DFT results

Li3Ni4SbO8 [C2/m, no. 12] was studied in r²SCAN+rVV10, where its density ρ equals 5.73 g cm⁻³, its energy above the convex hull of competing phases equals 37 meV/atom and its energy of cohesion equals 4.74 eV/atom.
Within r2SCAN, KPt5 [P6/mmm] is found to have a modulus of elasticity in shear of 73 GPa and a modulus of elasticity in tension of 190 GPa.
the (11-23) As2SeS2 surface [R-3m, no. 166] was studied in r²SCAN+rVV10 (remark: perhaps lowered by a distortion), where its E_surf equals 0.20 J/m^2.
the (112) Nd2CdSb4 surface [P-4m2, no. 115] was studied in r²SCAN+rVV10, where its E_surf equals 0.84 J/m^2.
V40C17 [P-1, no. 2] (non-spin-polarized) was studied in r2SCAN, where its density ρ equals 6.23 g cm⁻³, its energy of cohesion equals 6.01 eV/atom and its density of states at the Fermi energy equals 0.453 per eV per atom.
L12 VAl3 was studied in r2SCAN, where its modulus of elasticity in shear equals 71 GPa and its modulus of elasticity in tension equals 174 GPa.
the (20-1) Pd8Ga2Te surface [C2/m, no. 12] was studied in PET-MAD, where its E_ads(H2, molecular) (MLIP energies and geometries) equals -0.15 eV.
Within r2SCAN, the (210) SrGa2As2 surface [P2/m, no. 10] is found to have an E_vac − E_VBM of 3.70 eV.
Within r²SCAN+rVV10, the (001) LiRhGe4 surface [I4/mcm, no. 140] is found to have an E_surf of 0.92 J/m^2.
Within r2SCAN, PrTi6As7O24 [P1, no. 1] is found to have a modulus of elasticity in shear of 48 GPa and a modulus of elasticity in tension of 121 GPa.
TbPd5Ge [P4/mmm, no. 123] was studied in PBEsol, where its mean atomic volume equals 16.4 Å3/atom.
the (110) Mn2VGe surface [Fm-3m, no. 225] was studied in RPBE (remark: relaxed again to a volume 12% smaller than its try's), where its RPBE adsorption energy of H equals -0.78 eV.
Within r²SCAN+U, Ba4Mo3O10 [I4/mmm, no. 139] is found to have a density ρ of 6.67 g cm⁻³ and an energy above the convex hull of competing phases of 11 meV/atom.
Within r2SCAN, KV3O8 [P21/m] is found to have a density ρ of 3.32 g cm⁻³, an energy above the convex hull of competing phases of -7 meV/atom and an energy of cohesion of 5.66 eV/atom.
Within r2SCAN, Y8AlB32 [Imm2, no. 44] (non-spin-polarized) is found to have a density ρ of 4.24 g cm⁻³, an energy of cohesion of 6.26 eV/atom and a density of states at the Fermi energy of 0.127 per eV per atom.
Y7InV8O32 [I-4, no. 82] was studied in r2SCAN, where its calculated band gap equals 2.89 eV.
Within r²SCAN+rVV10, Ba3Zr2O7 [I4/mmm] is found to have a bulk elastic modulus of 135 GPa.
the (111) Zr4CuGe surface [P4/mcc, no. 124] was studied in r2SCAN, where its work function φ equals 3.74 eV.
the (013) CdSnGeAsP surface [P1, no. 1] was studied in r²SCAN+rVV10, where its E_surf equals 0.82 J/m^2.
Within the study of a defect (r²SCAN, against HSE06's band edges), the Mg_Ag defect in Ca2AgTaO6 [P2_1/m, no. 11] is found to have an E_form (mid-gap Fermi level, growth conditions favoring the defect) of 1.25 eV.
the (111) TaRh7 surface [Fm-3m, no. 225] was studied in r2SCAN, where its E_surf equals 2.29 J/m^2.
the (010) Er2Co2Sn surface [Cmmm, no. 65] was studied in r2SCAN (remark: on the Er side of (010), next to Co and Er), where its r2SCAN dissociative adsorption energy of H2 (adjacent fragments) equals -1.78 eV.
Within r2SCAN, Sc5Zr5Ga6 [Amm2, no. 38] is found to have a formation energy of -0.58 eV/atom.
CoPt15Se16 [Fmmm, no. 69] was studied in r²SCANh, where its largest atomic magnetic moment equals 1.18 Bohr magnetons and its J_s equals 0.02 T.
Li2ZnSnS4 [Pc, no. 7] was studied in r²SCAN+rVV10, where its formation energy equals -1.05 eV/atom.
Cd2FeI6 [P-31m] was studied in r²SCAN+rVV10, where its magnetic moment equals 0.00 μB per atom.
Fe8Ga7BTe8O48 [P3] was studied in HSE06, where its density ρ equals 5.99 g cm⁻³ and its energy above the convex hull of competing phases equals 86 meV/atom.
Ga on Sn's site in Sn5W8O22 [P63/m] was studied in the study of a defect (r²SCAN, along one configuration coordinate), where its FWHM of the defect emission band at 300 K equals 0.56 eV and its Huang–Rhys parameter S of the defect center equals 27.8.
Lu4Hf3O12 [P-1, no. 2] was studied in r2SCAN, where its bulk elastic modulus equals 182 GPa.
the (105) BiZr2O2 surface [I4/mmm, no. 139] was studied in r²SCAN+rVV10, where its work function φ equals 4.16 eV.
Within HSE06, Sr2Zr7O16 [R-3, no. 148] is found to have a calculated band gap of 5.67 eV.
the (010) MoAl2 surface [Cmcm, no. 63] was studied in the study of adsorption in HSE06 (starting from r²SCAN's structures), where its hydrogen adsorption energy calculated with the HSE06 hybrid functional equals -0.23 eV, its sulfur adsorption energy calculated with the HSE06 hybrid functional equals -1.63 eV and its E_ads(H) − E_ads(S) (HSE06) equals 1.40 eV.